Simulation summary

Within r²SCAN+rVV10, a Hf atom (bonded to 4 Br, and to 3 N of the surface) of intact adsorbed HfBr4 on TiN(111) slab capped by a complete layer of NH in place of the next N plane (surface coverage 1.08 nm⁻²) (remark: an idealized termination) is found to have a shortest Hf–Br bond of 2.64 angstrom, a largest bonded Hf–Br distance of 2.72 angstrom, a shortest Hf–N_surf bond distance of 2.26 angstrom, a d_max(Hf–N) to the surface of 2.41 angstrom and a vertical offset Δz from the highest non-H atom of the pre-adsorption surface of 1.8 angstrom.
One Ar atom in amorphous LaAlO3 (at one cell's bottleneck, in a ring of 3 Al, 2 La and 5 O atoms, centred 1.95 Å from the nearest atom of the undisturbed glass, closest contact Ar to O 2.56 Å) was studied in r²SCAN+rVV10 (remark: not checked against measurements; a learned potential made the glass; bonds of the glass change), where its permeation barrier (highest point on the lowest-barrier path through the glass, relative to the free gas) equals 2.92 eV, its E_a for diffusion (highest transition state on the easiest route through the glass vs. the most stable site) equals 2.08 eV and its ZPE correction to the permeation barrier equals 0.03 eV.
N on O's site next to a vacancy of O in rutile GeO2 in P42/mnm (charge 0, spin 1/2, about C2v symmetry, nucleus: Ge with 6 O at 1.87 to 1.92 Å, 5.33 Å from the atom with the most spin, mean of 4 alike) was studied in r²SCAN on HSE06 geometries (remark: this charge is never the stable one), where its ⁷³Ge quadrupolar coupling constant equals 17.5 MHz and its local spin population from Voronoi analysis equals 0.003 electrons.
Within optB88-vdW//rev-vdW-DF2, HCl on CoSi2(111) with Si termination and an N precoverage of 5.4 per nm² (cell cross-section 1.12 nm^2) (remark: the same calculation in rev-vdW-DF2 missed its lab check on clean surfaces; the surface itself rearranges; the layer rearranges into a lower form than its reference; an adsorbed state may be short-lived; only a state on top of the layer, and a chemisorbed one may have been missed; may include a further rebuilding of the surface; the layer is metastable) is found to have an adsorption energy E_ads (negative = bound) of -0.26 eV.
A surface Al atom (bonded to 3 N and F; 1.8 Å below the adsorbate-free surface's top heavy atom; Al-N 1.87 to 1.93 Å, Al-F 1.91 Å) beside intact adsorbed Hf(NMe2)4 on AlN(0001), with three F for every four top Al atoms (coverage 1.00 per nm²) was studied in r²SCAN ΔSCF on r²SCAN+rVV10 geometries (remark: its lab check passed, but had no case like this; the slab has an unscreened polarization field; partly dissociated, with a bond stretched by over 18%; the slab's own field lowers the top's lines by roughly 0.55 eV against the substrate's; its calibration, in a metal, may not carry over; a bond of the surface opens), where its Al 2p3/2 binding energy (referenced to the vacuum level of the adsorbate-free surface, calibrated to one measured line) equals 80.82 eV.
an O-site vacancy near the SiO2 (nitrided)/SiC (4H, polar faces) interface (2.1 Å into the amorphous SiO2 from interface 1, the Si face, (0001), of 4H-SiC against nitrided SiO2, total charge 0, reaction: Si-Si + H2O → Si-OH + H-Si) was studied in HSE06 + transition-state theory with a kT/h prefactor (remark: one path at one site in one model; not checked against measurements), where its log10 of the forward rate constant (s⁻¹) from the ZPE-corrected barrier at 125 °C equals 4.5, its log10 of the forward rate constant (s⁻¹) from the ZPE-corrected barrier at 400 °C equals 8.1, its log10(k_reverse [s⁻¹]) at 125 °C, incl. ZPE equals -19.6 and its log10(k_reverse [s⁻¹]) at 400 °C, incl. ZPE equals -6.1.
A C atom (bonded to 3 H and C; one of 4 alike) of intact adsorbed Hf(NEtMe)4 on dried a-SiO2 slab with a free OH coverage of 1.4 nm⁻² and strained Si exposed at the surface (surface coverage 0.69 nm⁻²) was studied in PBEsol ΔSCF on r²SCAN+rVV10 geometries (remark: not checked against measurements; one small patch, and a learned potential made the glass; the surface is metastable, as it has a lower form; at best metastable, as a reacted form is lower), where its C 1s binding energy shift relative to C bonded to 3 H and one C in gas-phase Hf(NEtMe)4 equals 0.06 eV.
Within binary-encounter-Bethe (BEB) theory on G0W0 levels//ωB97X-D3(BJ), gaseous PO(OMe)2 (name: dimethoxooxophosphorus) (remark: not checked against measurements) is found to have a 10 eV total electron ionisation (EI) cross-section of 0.0568 Å², a 12 eV total electron ionisation (EI) cross-section of 0.246 Å², a 15 eV total electron ionisation (EI) cross-section of 1.24 Å², a 20 eV total electron ionisation (EI) cross-section of 3.85 Å², a 30 eV total electron ionisation (EI) cross-section of 8.19 Å² and a 50 eV total electron ionisation (EI) cross-section of 12.3 Å².
An O atom (bonded to 2 In and 1 Ga; 3.89 Å from the defect) at interstitial H (charge -1; as H on metal; nearest metals Ga at 1.8 Å, In at 2.0 Å, In at 2.7 Å, Ga at 3.2 Å and In at 3.4 Å) in a-InGaO (In:Ga = 1:2) was studied in LAK on r²SCAN geometries (remark: such values missed their lab check; a learned potential made the glass; usually not the lowest form at this charge), where its ¹⁷O NMR quadrupolar coupling parameter C_Q equals 5.58 MHz.
SiH(CH3)3 coadsorbed with acac on Mo(110) (acac preadsorbed at 2.3 nm⁻²) (1.75 nm² cell, acac: acetylacetonate) was studied in r²SCAN+rVV10//rev-vdW-DF2 (remark: the same calculation in rev-vdW-DF2 missed its lab check on clean surfaces; the layer has a lower arrangement that the search missed), where its adsorption energy E_ads (negative = bound) equals -0.47 eV.
An ordered monolayer of the sulfonic acid C18H38O3S (R-SO3H → RSO3* + ½ H2, R = octadecyl) on bare Al(111) (3.63 molecules per nm², 1 per cell) was studied in rev-vdW-DF2 (remark: this kind of calculation missed its lab check; such changes were mostly too negative; a thicker slab binds a little more weakly), where its work-function modification Δϕ due to the coating equals -0.28 eV.
An O atom (bonded to 2 Ga and 2 Zn at 1.88 to 2.11 Å) in a-GaZnO (Ga:Zn = 1:2) (pristine, quenched model 4) was studied in r²SCAN with semicore states (remark: such values missed their lab check; a learned potential made the glass), where its ¹⁷O NMR quadrupolar coupling parameter C_Q equals -3.28 MHz.
non-polar orthorhombic (Pbcn) HfO2 with Si on 6.25% of the cation sites and Ti on 6.25% of the cation sites (stress-free, one quasi-random Hf28Si2Ti2O64 cell) was studied in r²SCAN+rVV10, where its Si effective coordination number equals 5.8, its mean Si bond length equals 1.827 angstrom, its Hf effective coordination number equals 5.8, its mean Hf bond length equals 2.077 angstrom, its Ti effective coordination number equals 5.7 and its mean Ti bond length equals 1.964 angstrom.
An ordered monolayer of the thiol C18H38S (R-SH → RS* + ½ H2, R = octadecyl) on bare Nb(110) was studied in rev-vdW-DF2 (remark: not checked against measurements; a small difference, which magnifies errors), where its incremental reaction energy per added molecule (3.72 → 4.34 nm⁻², negative if exothermic) equals -4.3 eV and its incremental reaction energy per added molecule (4.34 → 5.21 nm⁻², negative if exothermic) equals -3.1 eV.
gaseous GaMe(iBu) (name: isobutyl(methyl)gallium) was studied in binary-encounter-Bethe (BEB) theory on Hartree-Fock orbitals with an ωB97M-V threshold (remark: this method missed its lab check), where its maximum total electron-impact ionization cross section equals 17.2 Å².
The etch step (*N)GeF3 + HF(g) → *NH + GeF4(g) (HF breaking the last Ge-N back bond; once the site has reacted with 2 HF; Ge in place of the reacting Si atom; the site also has a dative bond to *NH; the site also has a dative bond to *NH2) on β-Si3N4(0001) with a mixed termination of 6.0 NH2 nm⁻² and 6.0 NH nm⁻² (supercell cross-section 1.50 nm²) was studied in r²SCAN+rVV10 (remark: other bonds change too; the reference surface relaxed to a lower form), where its ZPE correction to E_a (adsorbed state → TS) equals -0.09 eV, its zero-point correction to the barrier measured from the separated reactants equals -0.04 eV and its zero-point energy correction to the reaction energy from separated reactants to separated products equals 0.04 eV.
A defect pair of Zr on the Al site and Ge on the Al site in sapphire (Al2O3) (charge -1, spin 1/2, about C3 symmetry, nucleus: Al with 6 O at 1.79 to 1.99 Å, 2.99 Å from the atom with the most spin, mean of 3 alike) was studied in r²SCAN on HSE06 geometries, where its ²⁷Al C_Q equals -4.42 MHz and its local spin population from Voronoi analysis equals 0.001 electrons.
Within r²SCAN molecular dynamics, one impact of a neutral 5 eV H atom on GaN(0001), with three Cl for every four top Ga atoms (incident along the normal, aimed at a point 0.1 Å from the highest Ga atom, on a line that passes 1.78 Å from Cl 1.8 Å above the top and 1.85 Å from Cl 1.8 Å above the top, slab at 0 K) (remark: one trajectory, not a mean) is found to have a highest recoil energy among the slab's chlorine atoms of 0.04 eV.
Within HSE06 ΔSCF on r²SCAN geometries, a defect pair of Mg on the Ga site and In on the Ga site in beta-Ga2O3 in #12 (charge -1, on the Ga site with 6 O at 1.94 to 2.07 Å, atom: Mg with 6 O at 1.98 to 2.15 Å, part of the defect) (remark: such values missed their lab check, which had only other elements; the frozen core may make Mg's shifts 10 to 20% too large) is found to have a Mg 2p core-level binding energy shift relative to substitutional Mg on the Ga site in charge state -1 of 0.01 eV.
Within transition-state theory with Eckart tunneling on r²SCAN-D4//ωB97X-D3(BJ), gas-phase SiHCl3 activation by PtCl2(CO)2 through oxidative addition to yield PtH(SiCl3)Cl2(CO)2 (remark: the same calculation in ωB97M-V missed its lab check on rates; may be far slower at low pressure) is found to have a log10 of the high-pressure-limit rate constant (cm³ molecule⁻¹ s⁻¹) at 100 °C of -31.4, a log10 of the high-pressure-limit rate constant (cm³ molecule⁻¹ s⁻¹) at 200 °C of -27.9, a log10 of the high-pressure-limit rate constant (cm³ molecule⁻¹ s⁻¹) at 300 °C of -25.6 and a log10 of the high-pressure-limit rate constant (cm³ molecule⁻¹ s⁻¹) at 400 °C of -24.0.
Sb on the Zn site in wurtzite ZnO in #186 (net magnetization 1 μB (q = +2), 0 μB (q = +1)) was studied in DD-r²SCAN (remark: one charge is never the lowest (negative U); such values missed their lab check), where its PL FWHM (0 K, electron capture, initial charge +2) equals 0.36 eV and its emission linewidth at 0 K for hole capture by the +1 charge state equals 0.43 eV.
the Σ11 (113)[1-10] symmetric tilt grain boundary in fcc Ir (stretched perpendicular to the GB plane at 0 K, in-plane lattice parameters fixed, bicrystal of 22 sites, 2.7 Å minimum width, GBs 13 Å apart, energy cutoff of 450 eV, strain measured from the undoped bicrystal length, tension taken as positive) was studied in r2SCAN (remark: not fully relaxed; a rearranged structure's, as it has already given way in part), where its normal stress σ_n (ε = 21.75%) equals 26.7 GPa, its normal stress σ_n (ε = 22.5%) equals 24.4 GPa, its normal stress σ_n (ε = 27%) equals 22.5 GPa and its normal stress σ_n (ε = 30%) equals 22.3 GPa.
Within PBE0-D3(BJ)/SMD//B3LYP-D4, the aqueous cleavage of the Si-Ge bond of SiH-Ge at a corner of a ten-atom cage cut from silicon and capped with H, as on a (111) face, with Si elsewhere (a cluster model of SiGe) by F⁻ (associative attack at 1 molar etchant, with 3 more water molecules included explicitly) (remark: this method missed its lab check; ωB97M-V's barriers for Ge and SiGe are far above those from measured etch rates) is found to have an effective activation Gibbs energy at 25 °C (maximum rise above the lowest preceding minimum, reactants included) of 106.5 kJ/mol and a lg(k/s⁻¹) per bond from Eyring theory at 25 °C and c(etchant) = 1 mol/L of -5.9.
Within binary-encounter-Bethe (BEB) theory on Hartree-Fock orbitals with an ωB97M-V threshold, gaseous GeMeBr2 (name: dibromo(methyl)germanium) (remark: this method missed its lab check) is found to have a maximum total electron-impact ionization cross section of 14.0 Å².